formula	symmetry	method	layer work function [eV]	layer thickness between outermost nuclei [Å]	layer spacing in the crystal [Å]	shortest contact between layers [Å]
CoNi2Se6	C2/m, No. 12	r²SCAN+rVV10	5.51	2.64	5.35	3.14